Simulation summary

crystal  symmetry  system  functional  remark  result
amorphous InGaZnO₄ quenched at 3 K/ps  -  O atom (bonded to 1 In, 1 Ga and 1 Zn; 2.59 Å from the defect) at interstitial H (charge -1; as a hydroxyl; nearest metals Ga at 2.4 Å, In at 2.5 Å, Zn at 2.6 Å, In at 2.6 Å and Ga at 3.5 Å)  r²SCAN  not checked against measurements; a learned potential made the glass; metals trap two of the electrons, and in HSE06 such forms are almost never as stable as charge +1; includes a lasting rearrangement of the glass; without the cell's charged background, about 0.2 eV higher per unit of positive charge; with the core hole its sign may differ  initial-state O 1s binding-energy shift (relative to its element's mean in the defect-free film) -0.16 eV; initial-state O 1s binding-energy shift (relative to the same atom without the defect) 0.27 eV
a-HfO₂ (6.7 OH/nm²)  -  HfCl4 adsorbed on a full inhibitor layer of butanethiol (bound by BuSH + OH* → C4H9S* + H2O; 3.3 per nm²), less one molecule per cell,, 1.19 nm² cell  rev-vdW-DF2//r2SCAN+rVV10  not checked against measurements; one patch of a glass that a learned potential made  molecular adsorption energy (negative if bound) -1.50 eV
exchange reaction MoI₄(g) + SiH₂Cl₂(g) → MoClI₃(g) + SiH₂ClI(g)  -  -  transition-state theory with Eckart tunneling on r2SCAN-D4//ωB97X-D3(BJ)  not checked against measurements  log10 of the rate constant in cm³ molecule⁻¹ s⁻¹ (100 °C, high-pressure limit) -27.4; log10 of the rate constant in cm³ molecule⁻¹ s⁻¹ (200 °C, high-pressure limit) -24.7; log10 of the rate constant in cm³ molecule⁻¹ s⁻¹ (300 °C, high-pressure limit) -22.9; log10 of the rate constant in cm³ molecule⁻¹ s⁻¹ (400 °C, high-pressure limit) -21.6
polar o-Hf₀.₅Zr₀.₅O₂ co-doped on the cation sublattice with La (3.12%) and Ta (3.12%)  -  stress-free, one quasi-random Hf15Zr15LaTaO64 cell, uniform polarization reversal with oxygen crossing the cation planes, through Pbcm  DFT-LDA  the same calculation in r2SCAN+rVV10 missed its lab check; real films switch at far lower fields  intrinsic coercive field from the path's steepest slope (forward) 16.8 MV/cm; intrinsic coercive field from the path's steepest slope (backward) 17.8 MV/cm
Hf dopant on the Ga sublattice at the (101̄0)-plane 180° domain wall in wurtzite GaN  -  the zigzag inversion boundary IDB*, charge +1, one defect per 99 Å² of wall  LDA on r2SCAN+rVV10 geometries  not checked against measurements; uncorrected for its images' field, which can attract the wall  binding energy to the wall (positive if they attract) 0.082 eV; size of its energy difference between the two domains 0.000 eV
HfF₄(100) with a single extra HfF₄ formula unit  -  reaction Hf* + 4 F* + HBr(g) → HfF3Br(g) + HF(g) at the added Hf atom (originally bonded to 6 F), 1.52 nm² cell  RPBE//r2SCAN+rVV10  r2SCAN+rVV10 missed its lab check on which materials etch  overall reaction energy per atom removed 0.09 eV
wurtzite AlN  P63mc  interstitial N, charge -2, spin 1/2, about Cs symmetry, nucleus: Al with 4 N at 1.77 to 1.90 Å, 3.1 Å from the atom with the most spin  DD-PBE0 on HSE06 geometries  this charge is never the stable one; the isotropic part lacks core polarization  isotropic ²⁷Al hyperfine coupling a -11.9 MHz; axial ²⁷Al hyperfine coupling b (A∥ = a + 2b) 1.17 MHz
(3 NH₂ + NH₃)/GaN(0001) with one adsorbate atop every surface Ga  -  band of the Ga-N stretch of NH2 bonded to Ga (mixed with the torsion of NH2 bonded to Ga; motion of the slab's own bonds; 10 modes per cell), 1.0 nm² cell  rev-vdW-DF2  the slab has an unscreened polarization field  harmonic wavenumber (intensity-weighted mean) 542 cm-1